{"compound": "Zr2NbVO8F2", "space_group": "Cm", "method": "mTASK", "remark": "doubtful", "electron band mass [m_e]": 2.03}
{"compound": "Sc5AlN6", "space_group": "Cmmm", "method": "DFT-r2SCAN", "electron band mass [m_e]": 0.26}
{"compound": "La3AlS6", "space_group": "R3", "method": "OFR2", "electron band mass [m_e]": 1.05}
{"compound": "BiSbSe3", "space_group": "Pmn21", "system": "two-dimensional (2D) nanosheet, 1 layer", "method": "SG4", "electron band mass [m_e]": 0.13}
{"compound": "K2TeI2Br2", "space_group": "Fmmm", "method": "TM", "electron band mass [m_e]": 0.38}
{"compound": "Ba3As2S8", "space_group": "P-3m1", "method": "DFT-PBEsol", "electron band mass [m_e]": 0.34}
{"compound": "Ag2HPS4", "space_group": "P1", "method": "DFT-PBEsol", "remark": "doubtful", "electron band mass [m_e]": 0.29}
{"compound": "Na2LiAu3C6", "space_group": "R32", "method": "DFT-PBEsol", "electron band mass [m_e]": 0.29}